Within DFT-PBEsol, gamma AlTi ((100)-plane biaxial strain: +2.4%, cell clamped out of plane) is found to have an average nearest-neighbor distance of 2.793 Å, a shortest Ti nearest-neighbour distance of 2.793 Å and a maximum first-shell Ti–neighbour separation r_max of 2.877 Å.